Relaxed structures from a DFT study of AlH2Cp adsorbed on Al-terminated D023-ZrAl3(110)

They can include metastable forms and reference structures, such as a clean host or a free molecule. Learned potentials proposed many of the starting structures, and made any amorphous part.

A slab (Al67C5H7Zr18), relaxed in rev-vdW-DF2 with the first 48 atoms held:
97
Lattice="12.1265 0 0 -0.2084 12.1247 0 0 0 25" pbc="T T F"
Al 6.063 0 6
Al 0.993 1.01 6
Al 8.05 2.021 6
Al 2.979 3.031 6
Al 10.036 4.042 6
Al 4.966 5.052 6
Al -0.104 6.062 6
Al 6.952 7.073 6
Al 1.882 8.083 6
Al 8.938 9.094 6
Al 3.869 10.104 6
Al 10.925 11.114 6
Al 3.529 0.505 7.417
Zr 10.662 1.439 7.417
Zr 5.437 2.602 7.417
Al 0.444 3.537 7.417
Al 7.502 4.546 7.417
Zr 2.508 5.481 7.417
Zr 9.41 6.644 7.417
Al 4.416 7.579 7.417
Al 11.474 8.588 7.417
Zr 6.481 9.523 7.417
Zr 1.256 10.685 7.417
Al 8.389 11.62 7.417
Al 6.063 0 8.834
Al 0.993 1.01 8.834
Al 8.05 2.021 8.834
Al 2.979 3.031 8.834
Al 10.036 4.042 8.834
Al 4.966 5.052 8.834
Al -0.104 6.062 8.834
Al 6.952 7.073 8.834
Al 1.882 8.083 8.834
Al 8.938 9.094 8.834
Al 3.869 10.104 8.834
Al 10.925 11.114 8.834
Zr 3.451 0.581 10.25
Al 10.584 1.516 10.25
Al 5.515 2.525 10.25
Zr 0.522 3.46 10.25
Zr 7.423 4.623 10.25
Al 2.43 5.558 10.25
Al 9.488 6.567 10.25
Zr 4.495 7.502 10.25
Zr 11.396 8.665 10.25
Al 6.403 9.599 10.25
Al 1.334 10.608 10.25
Zr 8.467 11.543 10.25
Al 8.047 2.02 11.578
Al 10.036 4.042 11.603
Al -0.105 6.062 11.603
Al 1.882 8.086 11.578
Al 3.873 10.106 11.583
Al 5.853 12.12 11.583
Al 1.004 1.032 11.724
Al 2.958 3.019 11.724
Al 4.972 5.057 11.71
Al 6.938 7.056 11.698
Al 8.954 9.108 11.699
Al 10.919 11.107 11.712
Zr 10.644 1.443 13.049
Zr 5.43 2.582 13.042
Zr 2.503 5.499 13.049
Zr 9.409 6.644 13.04
Zr 6.495 9.508 13.043
Zr 1.275 10.692 13.042
Al 3.457 0.575 13.426
Al 0.453 3.527 13.43
Al 7.441 4.576 13.361
Al 4.504 7.506 13.442
Al 11.444 8.646 13.359
Al 8.462 11.535 13.442
Al 8.018 1.978 14.22
Al 1.924 8.115 14.22
Al 3.89 10.109 14.233
Al 5.849 12.102 14.232
Al 9.969 3.954 14.351
Al -0.019 6.132 14.351
Al 0.99 1.045 14.545
Al 2.945 3.033 14.545
Al 4.974 5.037 14.517
Al 10.938 11.104 14.52
Al 6.976 7.047 14.572
Al 8.965 9.07 14.568
Al 9.85 6.209 15.74
H 9.885 4.455 16.052
H 11.603 6.21 16.053
H 6.061 7.965 16.987
H 7.921 9.916 16.999
C 7.132 7.812 17.12
C 8.124 8.853 17.133
C 7.755 6.608 17.45
C 9.352 8.285 17.467
H 7.269 5.64 17.56
C 9.17 6.857 17.628
H 10.295 8.817 17.593
H 9.816 6.234 18.252

A slab (Al67C5H7Zr18), relaxed in rev-vdW-DF2 with the first 48 atoms held:
97
Lattice="12.1265 0 0 -0.2084 12.1247 0 0 0 25" pbc="T T F"
Al 6.063 0 6
Al 0.993 1.01 6
Al 8.05 2.021 6
Al 2.979 3.031 6
Al 10.036 4.042 6
Al 4.966 5.052 6
Al -0.104 6.062 6
Al 6.952 7.073 6
Al 1.882 8.083 6
Al 8.938 9.094 6
Al 3.869 10.104 6
Al 10.925 11.114 6
Al 3.529 0.505 7.417
Zr 10.662 1.439 7.417
Zr 5.437 2.602 7.417
Al 0.444 3.537 7.417
Al 7.502 4.546 7.417
Zr 2.508 5.481 7.417
Zr 9.41 6.644 7.417
Al 4.416 7.579 7.417
Al 11.474 8.588 7.417
Zr 6.481 9.523 7.417
Zr 1.256 10.685 7.417
Al 8.389 11.62 7.417
Al 6.063 0 8.834
Al 0.993 1.01 8.834
Al 8.05 2.021 8.834
Al 2.979 3.031 8.834
Al 10.036 4.042 8.834
Al 4.966 5.052 8.834
Al -0.104 6.062 8.834
Al 6.952 7.073 8.834
Al 1.882 8.083 8.834
Al 8.938 9.094 8.834
Al 3.869 10.104 8.834
Al 10.925 11.114 8.834
Zr 3.451 0.581 10.25
Al 10.584 1.516 10.25
Al 5.515 2.525 10.25
Zr 0.522 3.46 10.25
Zr 7.423 4.623 10.25
Al 2.43 5.558 10.25
Al 9.488 6.567 10.25
Zr 4.495 7.502 10.25
Zr 11.396 8.665 10.25
Al 6.403 9.599 10.25
Al 1.334 10.608 10.25
Zr 8.467 11.543 10.25
Al 8.049 2.028 11.592
Al 10.028 4.041 11.59
Al -0.103 6.061 11.588
Al 1.885 8.085 11.585
Al 3.866 10.101 11.585
Al 5.856 12.123 11.586
Al 1.005 1.024 11.712
Al 2.983 3.031 11.7
Al 4.989 5.068 11.725
Al 6.936 7.05 11.725
Al 8.938 9.09 11.7
Al 10.911 11.102 11.712
Zr 10.651 1.45 13.048
Zr 5.461 2.586 13.043
Zr 2.509 5.501 13.042
Zr 9.425 6.619 13.044
Zr 6.461 9.521 13.042
Zr 1.25 10.691 13.066
Al 3.493 0.558 13.402
Al 0.538 3.46 13.383
Al 7.476 4.57 13.374
Al 4.488 7.508 13.42
Al 11.419 8.621 13.404
Al 8.466 11.528 13.384
Al -0.093 6.053 14.237
Al 1.885 8.092 14.24
Al 3.859 10.1 14.24
Al 5.863 12.113 14.234
Al 8.061 1.98 14.305
Al 10.076 4.029 14.296
Al 3.012 3.046 14.491
Al 5.004 5.055 14.543
Al 6.948 7.035 14.542
Al 8.924 9.062 14.491
Al 1.075 0.995 14.619
Al 10.941 11.033 14.62
Al 10.864 1.241 15.815
H 0.482 1.243 16.263
H 10.688 11.621 16.264
H 6.965 3.056 16.63
H 8.799 5.029 16.63
C 8.024 2.929 16.85
C 9.001 3.983 16.859
C 8.635 1.758 17.297
C 10.212 3.46 17.306
H 8.153 0.792 17.444
H 11.138 4.012 17.462
C 10.032 2.043 17.556
H 10.63 1.482 18.281

A slab (Al67C5H7Zr18), relaxed in rev-vdW-DF2 with the first 48 atoms held:
97
Lattice="12.1265 0 0 -0.2084 12.1247 0 0 0 25" pbc="T T F"
Al 6.063 0 6
Al 0.993 1.01 6
Al 8.05 2.021 6
Al 2.979 3.031 6
Al 10.036 4.042 6
Al 4.966 5.052 6
Al -0.104 6.062 6
Al 6.952 7.073 6
Al 1.882 8.083 6
Al 8.938 9.094 6
Al 3.869 10.104 6
Al 10.925 11.114 6
Al 3.529 0.505 7.417
Zr 10.662 1.439 7.417
Zr 5.437 2.602 7.417
Al 0.444 3.537 7.417
Al 7.502 4.546 7.417
Zr 2.508 5.481 7.417
Zr 9.41 6.644 7.417
Al 4.416 7.579 7.417
Al 11.474 8.588 7.417
Zr 6.481 9.523 7.417
Zr 1.256 10.685 7.417
Al 8.389 11.62 7.417
Al 6.063 0 8.834
Al 0.993 1.01 8.834
Al 8.05 2.021 8.834
Al 2.979 3.031 8.834
Al 10.036 4.042 8.834
Al 4.966 5.052 8.834
Al -0.104 6.062 8.834
Al 6.952 7.073 8.834
Al 1.882 8.083 8.834
Al 8.938 9.094 8.834
Al 3.869 10.104 8.834
Al 10.925 11.114 8.834
Zr 3.451 0.581 10.25
Al 10.584 1.516 10.25
Al 5.515 2.525 10.25
Zr 0.522 3.46 10.25
Zr 7.423 4.623 10.25
Al 2.43 5.558 10.25
Al 9.488 6.567 10.25
Zr 4.495 7.502 10.25
Zr 11.396 8.665 10.25
Al 6.403 9.599 10.25
Al 1.334 10.608 10.25
Zr 8.467 11.543 10.25
Al 6.067 0.002 11.585
Al 8.048 2.018 11.585
Al 10.037 4.04 11.588
Al -0.104 6.07 11.59
Al 1.875 8.083 11.591
Al 3.87 10.103 11.587
Al 0.993 1.007 11.7
Al 2.966 3.019 11.712
Al 4.978 5.066 11.712
Al 6.956 7.073 11.7
Al 8.962 9.11 11.725
Al 10.909 11.091 11.725
Zr 10.643 1.438 13.042
Zr 2.498 5.492 13.048
Zr 9.435 6.629 13.044
Zr 6.482 9.543 13.042
Zr 1.272 10.661 13.043
Zr 5.432 2.608 13.066
Al 3.475 0.539 13.403
Al 0.522 3.444 13.383
Al 7.468 4.6 13.403
Al 4.511 7.503 13.384
Al 11.45 8.613 13.374
Al 8.461 11.55 13.42
Al 6.067 0.009 14.24
Al 8.041 2.018 14.24
Al 10.046 4.031 14.236
Al 3.88 10.096 14.234
Al -0.091 6.022 14.298
Al 1.923 8.072 14.302
Al 0.98 0.979 14.491
Al 6.985 7.088 14.49
Al 8.977 9.098 14.543
Al 10.922 11.077 14.543
Al 2.996 2.95 14.62
Al 5.049 5.037 14.619
Al 2.713 5.284 15.815
H 2.741 3.54 16.264
H 4.458 5.282 16.263
H 10.995 7.224 16.635
H 0.773 9.129 16.627
C -0.078 7.06 16.86
C 0.939 8.076 16.851
C 0.491 5.87 17.308
C 2.132 7.509 17.297
H 3.079 8.026 17.442
H -0.026 4.924 17.464
C 1.899 6.102 17.557
H 2.483 5.526 18.281

A slab (Al67C5H7Zr18), relaxed in rev-vdW-DF2 with the first 48 atoms held:
97
Lattice="12.1265 0 0 -0.2084 12.1247 0 0 0 25" pbc="T T F"
Al 6.063 0 6
Al 0.993 1.01 6
Al 8.05 2.021 6
Al 2.979 3.031 6
Al 10.036 4.042 6
Al 4.966 5.052 6
Al -0.104 6.062 6
Al 6.952 7.073 6
Al 1.882 8.083 6
Al 8.938 9.094 6
Al 3.869 10.104 6
Al 10.925 11.114 6
Al 3.529 0.505 7.417
Zr 10.662 1.439 7.417
Zr 5.437 2.602 7.417
Al 0.444 3.537 7.417
Al 7.502 4.546 7.417
Zr 2.508 5.481 7.417
Zr 9.41 6.644 7.417
Al 4.416 7.579 7.417
Al 11.474 8.588 7.417
Zr 6.481 9.523 7.417
Zr 1.256 10.685 7.417
Al 8.389 11.62 7.417
Al 6.063 0 8.834
Al 0.993 1.01 8.834
Al 8.05 2.021 8.834
Al 2.979 3.031 8.834
Al 10.036 4.042 8.834
Al 4.966 5.052 8.834
Al -0.104 6.062 8.834
Al 6.952 7.073 8.834
Al 1.882 8.083 8.834
Al 8.938 9.094 8.834
Al 3.869 10.104 8.834
Al 10.925 11.114 8.834
Zr 3.451 0.581 10.25
Al 10.584 1.516 10.25
Al 5.515 2.525 10.25
Zr 0.522 3.46 10.25
Zr 7.423 4.623 10.25
Al 2.43 5.558 10.25
Al 9.488 6.567 10.25
Zr 4.495 7.502 10.25
Zr 11.396 8.665 10.25
Al 6.403 9.599 10.25
Al 1.334 10.608 10.25
Zr 8.467 11.543 10.25
Al 6.064 0.001 11.603
Al 8.049 2.02 11.603
Al 10.037 4.044 11.578
Al -0.099 6.065 11.583
Al 1.88 8.079 11.584
Al 3.866 10.104 11.578
Al 1.001 1.017 11.712
Al 2.966 3.015 11.699
Al 4.982 5.066 11.698
Al 6.947 7.067 11.71
Al 8.95 9.116 11.724
Al 10.903 11.103 11.724
Zr 10.658 1.457 13.049
Zr 5.437 2.602 13.04
Zr 2.523 5.467 13.043
Zr 9.43 6.651 13.042
Zr 6.463 9.527 13.049
Zr 1.249 10.666 13.042
Al 3.47 0.533 13.358
Al 0.53 3.466 13.442
Al 7.47 4.607 13.362
Al 4.491 7.492 13.442
Al 11.402 8.659 13.426
Al 8.399 11.611 13.43
Al 10.077 4.073 14.22
Al -0.082 6.068 14.232
Al 1.877 8.061 14.233
Al 3.837 10.061 14.22
Al 8.136 2.089 14.351
Al 5.787 12.038 14.351
Al 1.004 0.998 14.522
Al 6.968 7.066 14.515
Al 8.936 9.128 14.544
Al 10.891 11.117 14.545
Al 3.003 3.004 14.566
Al 4.991 5.029 14.575
Al 5.88 2.17 15.741
H 5.905 0.418 16.055
H 7.635 2.162 16.051
H 2.167 4.087 17.008
H 4.111 5.954 16.98
C 3.23 3.889 17.142
C 4.269 4.883 17.112
C 5.477 4.265 17.439
C 3.804 2.665 17.48
H 6.445 4.754 17.539
H 3.276 1.722 17.615
C 5.233 2.852 17.629
H 5.863 2.213 18.253

A slab (Al67C5H7Zr18), relaxed in rev-vdW-DF2 with the first 48 atoms held:
97
Lattice="12.1265 0 0 -0.2084 12.1247 0 0 0 25" pbc="T T F"
Al 6.063 0 6
Al 0.993 1.01 6
Al 8.05 2.021 6
Al 2.979 3.031 6
Al 10.036 4.042 6
Al 4.966 5.052 6
Al -0.104 6.062 6
Al 6.952 7.073 6
Al 1.882 8.083 6
Al 8.938 9.094 6
Al 3.869 10.104 6
Al 10.925 11.114 6
Al 3.529 0.505 7.417
Zr 10.662 1.439 7.417
Zr 5.437 2.602 7.417
Al 0.444 3.537 7.417
Al 7.502 4.546 7.417
Zr 2.508 5.481 7.417
Zr 9.41 6.644 7.417
Al 4.416 7.579 7.417
Al 11.474 8.588 7.417
Zr 6.481 9.523 7.417
Zr 1.256 10.685 7.417
Al 8.389 11.62 7.417
Al 6.063 0 8.834
Al 0.993 1.01 8.834
Al 8.05 2.021 8.834
Al 2.979 3.031 8.834
Al 10.036 4.042 8.834
Al 4.966 5.052 8.834
Al -0.104 6.062 8.834
Al 6.952 7.073 8.834
Al 1.882 8.083 8.834
Al 8.938 9.094 8.834
Al 3.869 10.104 8.834
Al 10.925 11.114 8.834
Zr 3.451 0.581 10.25
Al 10.584 1.516 10.25
Al 5.515 2.525 10.25
Zr 0.522 3.46 10.25
Zr 7.423 4.623 10.25
Al 2.43 5.558 10.25
Al 9.488 6.567 10.25
Zr 4.495 7.502 10.25
Zr 11.396 8.665 10.25
Al 6.403 9.599 10.25
Al 1.334 10.608 10.25
Zr 8.467 11.543 10.25
Al 6.063 0.005 11.583
Al 8.045 2.017 11.583
Al 10.033 4.036 11.572
Al -0.098 6.055 11.599
Al 1.881 8.085 11.626
Al 3.866 10.106 11.582
Al 1.004 1.018 11.726
Al 2.968 3.015 11.709
Al 4.983 5.069 11.712
Al 6.94 7.065 11.713
Al 8.957 9.105 11.717
Al 10.92 11.096 11.724
Zr 10.644 1.43 13.034
Zr 2.502 5.487 13.012
Zr 9.412 6.627 13.039
Zr 6.481 9.548 13.038
Zr 5.437 2.618 13.055
Zr 1.268 10.679 13.061
Al 0.51 3.452 13.339
Al 4.462 7.562 13.325
Al 3.412 0.617 13.403
Al 7.438 4.618 13.411
Al 11.473 8.599 13.426
Al 8.456 11.549 13.426
Al 6.057 0.018 14.233
Al 8.041 2.014 14.227
Al 10.017 4.008 14.22
Al 3.883 10.142 14.231
Al 11.93 6.029 14.317
Al 1.964 8.092 14.404
Al 4.983 5.132 14.518
Al 6.931 7.086 14.522
Al 8.968 9.084 14.525
Al 10.922 11.077 14.533
Al 0.912 1.004 14.687
Al 3.08 3.124 14.669
Al 1.956 5.701 15.811
H 0.209 6.026 15.989
H 2.12 7.458 16.115
C 1.457 1.82 16.598
C 2.603 2.837 16.631
H 1.701 0.839 17.045
H 3.509 2.473 17.136
C 0.316 2.518 17.192
C 2.034 4.124 17.235
H 11.452 2.072 17.311
C 0.635 3.793 17.556
H -0.065 4.497 18.009
H 2.624 4.56 18.058
